First-principles data

SiC (F-43m), CTB on (111), rotational twin, 2% biaxial compressive strain in-plane, periodic images 36 Å apart by r²SCAN (remark: not checked against measurements) -> calculated bandgap of the fault-free crystal 1.594 eV
atomic O adsorbed on GaN(10-10), with one F on each top Ga and one H on each top N, coverage of 1.01 × 10¹⁴ cm⁻² by HSE06-D3//r2SCAN+rVV10 (remark: not checked against measurements; a bond of the surface opens) -> E_ad (negative values indicate attraction to the surface) -2.04 eV, adsorption energy referenced to half a gas-phase O₂ molecule 0.67 eV
bare Mo(110) surface, reaction MoO2Cl2 → MoO2Cl* + Cl* at a full inhibitor layer of trimethoxy(propyl)silane (bound by Si(nPr)(OMe)3 → SiC5H13O2* + CH2O* + ½ H2; 2.0 per nm²), surface cell area 1.54 nm², p = 10 Pa by transition-state theory on rev-vdW-DF2//r2SCAN+rVV10 (remark: not checked against measurements; from a constrained structure, not a true saddle; the adsorbed precursor is ionized, so this holds only at about one per cell; the inhibitors move aside, over an unknown barrier; the product can fall back, so it assumes a further step that takes 1 s; the top may be a constrained point on the way into the layer; with estimated vibrations) -> log10 of the net rate per site in s⁻¹ at 250 °C, ignoring competing reactions 1.3, log10 of the net rate per site in s⁻¹ at 400 °C, ignoring competing reactions 0.9, log10 of the net rate per site in s⁻¹ at 550 °C, ignoring competing reactions -0.9
gas-phase reaction Ru(chd)(CO)2 + Si(CH3)(OSiH3)3 → Ru(Si(OSiH3)3)(CH3)(chd)(CO)2, second reactant: a molecular model of a methyl; surface modeled: a low-k organosilicate; chd: 1,3-cyclohexadiene by ωB97M-V//ωB97X-D3(BJ) (remark: not checked against measurements) -> activation enthalpy ΔH‡ at 298 K for the singlet pathway from isolated reactants 29.8 kJ mol⁻¹
the reaction O2* → 2 O* on Ru(0001) precovered with 2.0 tmm per nm², 1.02 nm² cell, tmm: trimethylenemethane by optB88-vdW//rev-vdW-DF2 (remark: the same calculation in rev-vdW-DF2 missed its lab check on clean surfaces' barriers; no saddle, as the path falls straight to the products; the top lies below the separated reactants or products) -> energy of the highest point on the proposed reaction path with respect to the isolated adsorbed products 3.47 eV
amorphous SiO₂ surface model (OH coverage = 4.1 nm⁻²), band of the Si-O stretch of OH bonded to Si (mixed with the motion of the slab's own bonds; 4 modes per cell) at the reacting site before the step O-H* + SiMe2(NMe2)2 → O-SiMe(NMe2)2* + CH4, 1.5 nm² per periodic cell by rev-vdW-DF2 (remark: not checked against measurements; one small patch, and a learned potential made the glass) -> surface-normal component of the infrared intensity per cell 250 km/mol
zincite (ZnO), point defect In_Zn by DD-RSH-CAM -> r_min(In–O), charge state q = +1 2.03 Å, indium displacement from the lattice site in the +1 charge state 0.02 Å
aqueous reaction Si(OH)₂NH(SiH₂NH) (ring cluster model of silicon nitride) + H₃O⁺ with acid hydrolysis of the Si–N bond at Si(OH)₂-NH, 3 additional explicit H₂O, etchant at 1 mol L⁻¹, alternative pathway (associative) rather than the lowest found by ωB97M-V/C-PCM//B3LYP-D4 (remark: this method missed its lab check; the vibrations don't confirm a saddle; ωB97M-V's Si-N barriers are far below those from measured etch rates) -> activation free energy at 25 °C (largest rise from the reactants or any earlier minimum) 13.6 kJ mol⁻¹
amorphous InGaZnO₄ quenched at 270 K/ps, O atom (bonded to 1 In, 1 Ga and 1 Zn at 1.84 to 2.10 Å), sample 3, generated by quenching, no defect introduced by r2SCAN with semicore states (remark: such values missed their lab check; a learned potential made the glass; the sign means little, as η is near 1) -> nuclear quadrupole coupling constant C_Q of ¹⁷O -4.11 MHz
BaZnPb (P6₃/mmc), crystal structure from r2SCAN by GGA-PBEsol -> average carrier speed at the Fermi level 4.11 ×10⁵ m/s
cubic Sc₂O₃, point defect Siᵢ by r2SCAN with HSE06 band edges (remark: a lower state may be missing) -> highest stable charge state 4 e, minimum stable charge state -2 e
hydrogen-passivated Si₀.₅Ge₀.₅(100)-2×1 surface (one H on each dimer atom), Cl atom (bonded to Si of the surface) of reacted Cl2 (split into Cl (on Ge) and Cl (on Si)), coverage 0.82 × 10¹⁴ cm⁻² by HSE06 ΔSCF on r2SCAN+rVV10 geometries (remark: not checked against measurements; one random arrangement of the alloy; other products may be lower) -> Cl 2p3/2 core-level shift (CLS) from Cl bonded to Cl in the free Cl₂ molecule -4.11 eV
bare Ir(111), Cl atom (bonded to 3 Ir of the surface) of the adsorbed product of the step AlCl3 → AlCl2* + Cl*, coverage 0.98 per nm² by r2SCAN+rVV10 (remark: the product may have lower forms) -> smallest r(Cl–Ir) to a substrate atom 2.44 Å, length of the longest bond from chlorine to surface iridium 2.51 Å, perpendicular height above the outermost heavy atom of the adsorbate-free substrate 1.9 Å
perovskite BaSnO3, (001) film at +2% biaxial strain, space group Fmmm, pseudocubic axes a ≤ b by LDA (remark: not checked against measurements; its symmetry isn't settled) -> lattice parameter a 4.167 Å, cell parameter along the b axis 4.167 Å, cell length c 4.033 Å, unit-cell volume per formula unit (V/Z) 70.02 Å^3, mean bridging-anion bond angle between neighbouring octahedra 173.7 deg
the reaction CF3C(O)2CHC(O)CF(O)O* → CF3C(O)2CHCO* + OCFO* on Cu(111) by optB88-vdW//rev-vdW-DF2 (remark: not checked against measurements) -> ΔE_rxn (species adsorbed separately) -1.13 eV
Ba₂Cu₃P₄ (Ibam), crystal structure from r2SCAN, cell edges c, a, b in order of increasing length by r2SCAN + Boltzmann transport with a constant mean free path (remark: not checked against measurements) -> three-axis average of the transverse orbital MR at a field-mean free path product of 100 T nm 1.1 %, three-axis average of the transverse orbital MR at a field-mean free path product of 1000 T nm 26 %, orbital Δρ/ρ (B ∥ I, three-axis average, Bℓ = 100 T nm) 0.29 %, orbital Δρ/ρ (B ∥ I, three-axis average, Bℓ = 1000 T nm) 8.2 %
breakdown of CH₂C already adsorbed on Al/Sc-terminated Al₃Sc(111) into CH₂* and adsorbed C by rev-vdW-DF2 (remark: not checked against measurements; an adsorbed atom has sunk below the surface) -> ΔE_rxn (species adsorbed separately) -0.61 eV
gaseous SiF3, name: silicon trifluoride by ωB97M-V//ωB97X-D3(BJ) (remark: not checked against measurements) -> vertical ionization potential 10.52 eV, vertical electron affinity 1.76 eV, VDE of the anion 3.25 eV
CH₂C(C)CH₂_ads → CH₂CC_ads + CH₂_ads on Mo₂N(001) (β phase, Mo/N surface termination) by RPBE//rev-vdW-DF2 (remark: not checked against measurements; the program warned about an electronic state) -> ΔE_rxn (species adsorbed separately) 0.46 eV
Mg_Mo in free-standing monolayer 2H-MoS₂ by r2SCAN+rVV10 with spin–orbit coupling (remark: such values missed their lab check) -> (-/2-) charge transition level above the VBM 1.92 eV, (-/2-) charge transition level below the CBM -0.19 eV, (-1/-2) transition level referenced to vacuum -4.21 eV
gas-phase dissociative electron attachment e⁻ + SnCl3(NMe2) → SnCl3 + NMe2⁻ by ωB97M-V//ωB97X-D3(BJ) (remark: not checked against measurements) -> thermochemical threshold E_th(0 K) 2.01 eV
Ti₂AlN (P6₃/mmc), H bound to the N vacancy, nearest neighbors of H: 6 Ti by r²SCAN -> energy quantum of the softest of the three localised hydrogen vibrations with the host held fixed 107 meV, H vibrational energy ħω (middle of three modes, frozen host lattice) 109 meV, highest of the three localised-mode energies of hydrogen (frozen host) 109 meV
a-InGaZnO (In:Ga:Zn = 1:1:2), H atom (neighbours Ga at 1.66 Å (which has 3 O), Zn at 1.77 Å (3 O); nearest O at 2.79 and 2.84 Å) at an O vacancy holding one H (charge +1; as H on metal; the missing O was bonded to 1 Ga and 2 Zn; nearest metals Ga at 1.8 Å, Zn at 2.0 Å, Zn at 2.5 Å, Zn at 3.5 Å and Zn at 3.7 Å) by r²SCAN (remark: such values missed their lab check, which had only other elements; a learned potential made the glass) -> ²H QCC (C_Q) 0.068 MHz, η_Q 0.27
missing O atom near the interface of amorphous Al₂O₃ with amorphous In₃GaZn₂O₈, site with 3 In and 1 Zn neighbors in amorphous In₃GaZn₂O₈, 2.6 Å away from interface 1 by HSE (remark: one site in one model; shallow levels aren't counted; the defect moves or rebonds away from this site; a lower structure may be missing) -> stable charge state at the VBM of amorphous In₃GaZn₂O₈ 2 e, charge state of lowest formation energy at the conduction band minimum of amorphous In₃GaZn₂O₈ 0.00 e
wurtzite AlN with B on 16.7% of the cation sites and Y on 16.7% of the cation sites, stress-free, one quasi-random Al32B8Y8N48 cell by r2SCAN+rVV10 -> ε_11^S (static, ⊥ c) 10.67, ε_33^S (static) 13.03
gaseous InMe(AsH3), name: (arsine)(methyl)indium by ωB97X-D3(BJ) -> Hirshfeld partial charge on indium 0.19 e, methyl ligand charge (Hirshfeld) -0.30 e, Hirshfeld charge on the arsine ligand 0.11 e
amorphous In-Ga-Zn oxide (In:Ga:Zn = 3:1:1), In atom (bonded to 7 O; to 5 O without the defect; 3.30 Å from the defect) at interstitial H (charge -1; as a hydroxyl; nearest metals Ga at 2.5 Å, In at 2.7 Å, In at 3.0 Å, In at 3.0 Å and In at 3.3 Å) by HSE06 on r2SCAN geometries (remark: such values missed their lab check, which had only other elements; a learned potential made the glass; it may ionize in a larger cell; metals trap two of the electrons, and in HSE06 such forms are almost never as stable as charge +1; includes a lasting rearrangement of the glass; the sign means little, as η is near 1) -> ¹¹⁵In quadrupolar coupling constant C_Q -242 MHz
gas-phase dissociative electron attachment e⁻ + RuCpEt → RuCp + C2H5⁻ by PBE0-D3(BJ)//ωB97X-D3(BJ) (remark: not checked against measurements) -> thermochemical threshold E_th(0 K) 3.43 eV
SiO₂ on 4H-SiC(0001) and (000-1), Si atom (bonded to 1 O at 1.61 Å, 2 C at 1.86 to 1.88 Å and 1 Si at 2.17 Å; bonded to the added Si; 0.6 Å into the 4H-SiC from the interface at the Si face (0001) of 4H-SiC) at Si on C's site (charge 0; 1.1 Å into the 4H-SiC from the interface at the Si face (0001) of 4H-SiC) in a stack by PBEsol ΔSCF on HSE06 geometries (remark: atoms' shifts narrowly missed their lab check; one small model of the interface; the frozen core made Si's shifts 12% too large in test molecules) -> Si 2p core-level shift relative to the same atom in the defect-free structure -0.68 eV, initial-state contribution to the Si 2p core-level shift relative to the same atom without the defect -0.53 eV, core-hole screening contribution to the Si 2p shift with respect to the same atom in the absence of the defect -0.15 eV
gaseous SiHBr2I, name: dibromoiodosilane by ωB97X-D3(BJ) -> zero-point energy 0.342 eV, lowest harmonic vibrational wavenumber 92 cm^-1, maximum harmonic vibrational wavenumber 2318 cm^-1
monoclinic ZrO₂, point defect Nb_Zr, most stable configuration of each charge state by HSE (remark: not checked against measurements) -> (0/-) charge transition level above the VBM 4.48 eV, pressure coefficient of the energy separation from the VBM up to the (0/-1) level 18 meV/GPa, pressure derivative of the (0/-1) level depth below the conduction-band minimum -21 meV/GPa
gaseous SiCl2(SMe2), name: dichloro(dimethyl sulfide)silicon by binary-encounter-Bethe (BEB) theory on Hartree-Fock orbitals with an ωB97M-V threshold (remark: not checked against measurements) -> σ_max (total electron-impact ionization) 18.7 Å², electron impact energy at maximum σ_ion 68 eV